Simulation summary

We ran r2SCAN+rVV10 on TcTe7S4O27F (P1, no. 1) and found that its bulk modulus B is 35 GPa. When Ti2TaNbC4 (P6_3mc, no. 186) is calculated with r²SCAN, the bulk modulus B is 284 GPa.